DFT results

- bare (111)-oriented copper surface, surface Cu atom (bonded to 9 Cu, and to Zr of the adsorbate; 0.1 Å above the adsorbate-free surface's top heavy atom) beside intact adsorbed Zr(NEtMe)4, θ = 0.67 nm⁻²: r2SCAN+rVV10 shortest Cu-Cu bond distance 2.46 Å, longest Cu–Cu bond 2.58 Å, r(Cu_surf–Zr_ads) 3.08 Å